DFT results

Q: What does HSE06 hybrid DFT give for a neutral Ta-site vacancy (V_Ta) (17-fold site) in Ta5Si3N [#193] (36 atoms per supercell, pure elements as reference) (remark: doubtful: it includes the strain energy of another functional's geometry)?
A: The formation energy is 2.53 eV.

Task: estimate the r2SCAN+SOC result for a neutral Si-site vacancy (V_Si) (site 4 of 4) in Ni3RuTi4Si4 [#6] (24 atoms per supercell, pure elements as reference).
Answer: formation energy 3.73 eV

Task: estimate the HSE06+D3(BJ) result for a neutral Bi-site vacancy (V_Bi) (site 2 of 5) in Bi5SbSe2Te7 [#1] (30 atoms per supercell, pure elements as reference) (remark: doubtful: it includes the strain energy of another functional's geometry).
Answer: formation energy 2.94 eV

Q: What does PET-OMAD-S (machine-learned potential) give for a neutral Hf-site vacancy (V_Hf) (next to 2 Hf, 2 In and 10 Zn) in InZn3Hf2 [#69] (36 atoms per supercell, pure elements as reference)?
A: The formation energy is 1.93 eV.

Q: What does r2SCAN meta-GGA give for a neutral F-site vacancy (v_F) in ZnVSrF6 [#149] (27 atoms per supercell, pure elements as reference)?
A: The formation energy is 5.62 eV.

Task: estimate the DFT (PBEsol) result for a neutral Ga-site vacancy (V_Ga) (site 2 of 5) in Ga5InP6 [#6] (24 atoms per supercell, pure elements as reference) (remark: doubtful).
Answer: formation energy 4.25 eV

Task: estimate the HSE06 hybrid DFT result for a neutral Pb vacancy (site 2 of 6) in Pb8Se3Te5 [Pmm2] (32-atom cell, from the pure elements) (remark: doubtful: it includes the strain energy of another functional's geometry).
Answer: formation energy 2.39 eV

Task: estimate the r2SCAN+rVV10 result for a neutral Ag-site vacancy (V_Ag) (next to 6 Ag, 6 Ca and 2 Sr) in Ag6Ca5Sr [#10] (24 atoms per supercell, pure elements as reference).
Answer: formation energy 0.64 eV